Computed values

| formula | symmetry | theory | Poisson's ratio (Hill average) | longitudinal speed of sound in a polycrystal [km/s] | transverse speed of sound in a polycrystal [km/s] | elastic Debye temperature [K] |
|---|---|---|---|---|---|---|
| Na3EuBi2S6 | C2/m | r²SCAN | 0.277 | 3.928 | 2.183 | 251.3 |